First-principles data

## Ni3Si (Pm-3m), (111) surface, 10.0 Å film
RPBE results
remark: doubtful: it includes the strain energy of another functional's geometry
E_surf: 1.63 J/m^2

## tantalum metal (Ta) (Im-3m), (001) surface plane, slab thickness = 16.4 Å
AM05 results
remark: doubtful: it includes the strain energy of another functional's geometry
E_surf: 2.76 J/m^2
measured: Ta (bcc, Im-3m): mean surface energy 2.8 J/m²

## disilicon carbide (Si2C) (Imm2), (100) surface plane, slab thickness = 6.5 Å
non-SCC DFTB (tight binding) results
E_surf: 1.61 J/m^2

## LuCuS2 (P3m1), (11-20) surface, 7.6 Å film
PBE+D3(BJ) results
remark: doubtful: it includes the strain energy of another functional's geometry
E_surf: 0.99 J/m^2

## cubic SrF2 (Fm-3m), (111) surface, 16.9 Å film
PBEsol+D3(BJ) results
remark: doubtful: it includes the strain energy of another functional's geometry
E_surf: 0.60 J/m^2
measured: surface energy 0.356 J/m² (single crystal, (111) face, cleavage)

## (100)-oriented AlSi2Y2 surface (Immm), slab thickness = 8.1 Å
DFT (PBE) results
remark: doubtful: it includes the strain energy of another functional's geometry
E_surf: 1.39 J/m^2

## (11-20)-oriented ordered GaP0.5Sb0.5 surface (R-3m), slab thickness = 3.7 Å
RPBE+D3 results
remark: doubtful: it includes the strain energy of another functional's geometry
E_surf: 0.55 J/m^2

## (11-20)-oriented GeSeSn2Te2 surface (P3m1), slab thickness = 4.3 Å
DFT (PBEsol) results
E_surf: 0.27 J/m^2

## magnesium metasilicate (MgSiO3) (C2/m), (100) surface plane, slab thickness = 5.2 Å
DFT (LDA) results
remark: doubtful: it includes the strain energy of another functional's geometry
E_surf: 1.60 J/m^2

## Pb6S5Se (C2/m), (010) surface, 18.9 Å film
DFT (PBE) results
remark: doubtful: it includes the strain energy of another functional's geometry
E_surf: 0.46 J/m^2

## IrCo2Ni (Pmmm), (110) surface, 6.3 Å film
PW91 results
remark: not the ground state
E_surf: 2.34 J/m^2

## (010)-oriented ordered Ta0.5Nb0.5As0.5P0.5 surface (Imm2), slab thickness = 6.8 Å
PET-OMat-S (machine-learned potential) results
E_surf: 2.32 J/m^2

## ZnSnO3 (C2/m), (100) surface, 6.3 Å film
PBE+D3 results
E_surf: 0.94 J/m^2

## (11-20)-oriented Br2Cs3H surface (P-6m2), slab thickness = 7.3 Å
PBE+D3 results
remark: doubtful: it includes the strain energy of another functional's geometry
E_surf: 0.27 J/m^2

## (100)-oriented Al4CuRu surface (P4/nmm), slab thickness = 6.2 Å
DFT (PBE) results
E_surf: 1.32 J/m^2

## β-Ga2O3 (C2/m), (100) surface, 17.9 Å film
PET-OMat-S (machine-learned potential) results
E_surf: 0.45 J/m^2

## (11-20)-oriented CoW surface (P-6m2), slab thickness = 6.7 Å
DFT (PBEsol) results
E_surf: 3.12 J/m^2

## WAl5 (P6322), (10-10) surface, 4.3 Å film
PET-MAD-S 1.6 (machine-learned potential) results
E_surf: 2.10 J/m^2

## (110)-oriented cubic tantalum monocarbide surface, slab thickness = 9.4 Å
DFT (PBE) results
remark: doubtful: it includes the strain energy of another functional's geometry
E_surf: 3.20 J/m^2
measured: TaC (phase not stated): mean surface energy 1.29 J/m² (1373 K)

## cadmium indium selenide (CdIn2Se4) (I-42m), (101) surface plane, slab thickness = 15.5 Å
PBE+D3 results
remark: doubtful: it includes the strain energy of another functional's geometry
E_surf: 0.60 J/m^2

## (110)-oriented CsCl-type CuSc surface, slab thickness = 13.8 Å
revPBE results
remark: doubtful: it includes the strain energy of another functional's geometry
E_surf: 1.18 J/m^2

## (100)-oriented Al2BaTe4 surface (I422), slab thickness = 8.5 Å
DFT (PBEsol) results
E_surf: 0.22 J/m^2

## (100)-oriented Al3Cu3Ru4 surface (C2/m), slab thickness = 21.8 Å
PET-OMat-S (machine-learned potential) results
E_surf: 1.38 J/m^2

## YInN2 (P4/mmm), (110) surface, 9.6 Å film
DFT (PBE) results
E_surf: 0.78 J/m^2